Simulation summary

compound & method & remark & result \\
\hline
CdTe(110) [F-43m]/HfGeO$_{4}$(112) [I4$_{1}$/a] junction, lattice match 4 & r²SCAN+rVV10 & - & work of separation 0.625 J/m²; shortest distance across 2.19 Å; interface dipole -0.945 eV \\
Al(100) [Fm-3m]/Te$_{2}$SO$_{7}$(010) [Pmn2$_{1}$] junction & r²SCAN+rVV10 & this method failed a lab check: work of separation & work of separation 0.430 J/m² \\
Sc$_{2}$C(0001) [P-3m1]/Cu(111) [Fm-3m] junction & r²SCAN+rVV10 & - & work of separation 3.31 J/m²; shortest distance across 2.58 Å; contact potential -0.759 eV \\
ThCu$_{2}$P$_{2}$(0001) [P-3m1]/MoSe$_{2}$(0001) [P6$_{3}$/mmc] junction & r²SCAN+rVV10 & - & work of separation 0.563 J/m²; shortest distance across 2.80 Å; interface dipole 0.00173 eV \\
Fm-3m Pt(110) on Pnma ZrGe(001) & r²SCAN+rVV10 & - & work of separation 4.22 J/m²; shortest distance across 2.34 Å; contact potential 1.55 eV \\
RhSi(100) [P2$_{1}$3]/TiN(100) [Fm-3m] junction, lattice match 2 & r²SCAN+rVV10 & - & work of separation 1.64 J/m²; shortest distance across 1.92 Å; contact potential 1.81 eV \\
Au(100) [Fm-3m]/MgS(100) [Fm-3m] junction & r²SCAN+rVV10 & this method failed a lab check: work of separation & work of separation 0.840 J/m² \\
F-43m NbRuSb(110) on I41/amd LuPO4(100) & r²SCAN+rVV10 & - & work of separation 1.37 J/m²; shortest distance across 2.14 Å; interface dipole 0.343 eV \\
stack of two PbBi$_{2}$Te$_{4}$ monolayers & r²SCAN+rVV10 & this method failed a lab check: work of separation & work of separation 0.303 J/m² \\
Fe(110) [Im-3m]/CaZrO$_{3}$(001) [Pnma] junction, lattice match 2 & r²SCAN+rVV10 & this method failed a lab check: work of separation & work of separation 1.69 J/m² \\
In(101) [I4/mmm]/WB$_{2}$(10-12) [P6$_{3}$/mmc] junction, lattice match 2 & r²SCAN+rVV10 & - & work of separation 2.06 J/m²; shortest distance across 2.44 Å; contact potential -0.859 eV \\
Nd$_{2}$O$_{3}$(0001) [P-3m1]/Ge(111) [Fd-3m] junction & r²SCAN+rVV10 & - & work of separation 0.545 J/m²; shortest distance across 1.90 Å; interface dipole -2.45 eV \\
ScVO$_{4}$(101) [I4$_{1}$/amd]/MgSe$_{2}$(110) [Pa-3] junction & r²SCAN+rVV10 & - & work of separation 0.747 J/m²; shortest distance across 2.07 Å; interface dipole -0.790 eV \\
GaP(110) [F-43m]/RuSi(110) [P2$_{1}$3] junction & r²SCAN+rVV10 & - & work of separation 1.88 J/m²; shortest distance across 2.28 Å; interface dipole -0.767 eV \\
P21/c Ba2Bi2O5(100) on R-3 BaSnF6(11-20) & r²SCAN+rVV10 & - & work of separation 0.394 J/m²; shortest distance across 2.03 Å; interface dipole -0.844 eV \\
In(001) [I4/mmm]/BaHCl(001) [P4/nmm] junction & r²SCAN+rVV10 & this method failed a lab check: work of separation & work of separation 0.269 J/m² \\